First-principles data

| formula | theory | remark | result |
|---|---|---|---|
| monolayer SnS on In(101) | r²SCAN+rVV10 | - | rigid work of separation 0.500 J/m2; interlayer spacing at the contact 3.15 angstrom; work function Φ of the contact 3.93 eV; ΔE_vac on adding the sheet -0.0863 eV |
| TiN(100) contact on Ag3PO4(100) | r²SCAN+rVV10 with HSE06 band edges | this method failed a lab check: a barrier's change between two metals on one substrate | ΦBn 0.348 eV; ΦBp 1.42 eV |
| cubic ZrO2(111)/rhombohedral MoS2(0001) | r²SCAN+rVV10 | - | work of separation per unit area 0.367 J/m2; shortest distance across the interface 3.05 angstrom; interfacial dipole 0.00491 eV |
| ZrSe2/HfSeS bilayer | r²SCAN+rVV10 with HSE06 band edges | - | conduction band lineup (top layer measured from the bottom layer) -0.179 eV |